Calculated properties

crystal & space group & theory & result \\
\hline
Fe5Co2MnPtNi & Pm & DFT (PBEsol) & crystal density 10.21 g/cm³; average nearest-neighbor distance ⟨d$_{NN}$⟩ 2.426 angstrom; unit-cell parameter a 6.301 angstrom; cell length b 2.767 angstrom; c lattice constant 6.597 angstrom; angle β between the conventional lattice vectors a and c 93.85 deg \\
NiRu & P4/mmm & DFT (PBEsol) & crystal density 11.14 g/cm³; average nearest-neighbor distance ⟨d$_{NN}$⟩ 2.563 angstrom; Ni–neighbour distance averaged over the 12 closest atoms 2.563 angstrom; Ru–neighbour distance averaged over the 12 closest atoms 2.563 angstrom \\
tetragonal BaCa$_3$F$_4$Cl$_4$ & No. 107 & DFT (PBE) & crystal density 3.364 g/cm³; average nearest-neighbor distance ⟨d$_{NN}$⟩ 2.612 angstrom; unit-cell parameter a 5.753 angstrom; c lattice constant 14.18 angstrom; Ca–neighbour distance averaged over the 4 closest atoms 2.384 angstrom; Ba–neighbour distance averaged over the 4 closest atoms 2.657 angstrom \\
orthorhombic MnCoPtNi & No. 74 & DFT (PBEsol) & crystal density 12.69 g/cm³; average nearest-neighbor distance ⟨d$_{NN}$⟩ 2.544 angstrom; unit-cell parameter a 5.181 angstrom; cell length b 7.298 angstrom; c lattice constant 5.088 angstrom; Co–neighbour distance averaged over the 12 closest atoms 2.572 angstrom \\
orthorhombic HfGeO$_4$ & No. 22 & DFT (PBE) & crystal density 6.913 g/cm³; average nearest-neighbor distance ⟨d$_{NN}$⟩ 1.950 angstrom; Hf–neighbour distance averaged over the 6 closest atoms 2.070 angstrom \\
CaMgSnPBr3 & Pmmm & r2SCAN meta-GGA & crystal density 3.880 g/cm³; average nearest-neighbor distance ⟨d$_{NN}$⟩ 2.853 angstrom; unit-cell parameter a 5.692 angstrom; cell length b 5.784 angstrom; c lattice constant 5.898 angstrom; Mg–neighbour distance averaged over the 6 closest atoms 2.896 angstrom \\
monoclinic Ti$_2$WMoSe$_4$Te$_3$S & No. 6 & PBE+D3(BJ) & crystal density 7.088 g/cm³; average nearest-neighbor distance ⟨d$_{NN}$⟩ 2.541 angstrom; unit-cell parameter a 5.974 angstrom; cell length b 3.308 angstrom; c lattice constant 13.12 angstrom; angle β between the conventional lattice vectors a and c 90.18 deg \\
triclinic HfSnGeSiO$_8$ & No. 2 & DFT-LDA & crystal density 7.127 g/cm³; average nearest-neighbor distance ⟨d$_{NN}$⟩ 1.855 angstrom; unit-cell parameter a 4.546 angstrom; cell length b 5.416 angstrom; c lattice constant 5.422 angstrom; Sn–neighbour distance averaged over the 6 closest atoms 2.032 angstrom \\